Calculations on monoclinic CoOF3 (C2/m) with r²SCAN+U+rVV10 yield a n(Co 3d) per atom summed over filled states of 6.7, a barycentre of the filled part of the Co 3d band referenced to the valence band edge Ev of -5.03 eV, a n(O 2p) per atom summed over filled states of 3.7, a barycentre of the filled part of the O 2p band referenced to the valence band edge Ev of -4.70 eV, a n(F 2p) per atom summed over filled states of 5.6 and a barycentre of the filled part of the F 2p band referenced to the valence band edge Ev of -3.07 eV.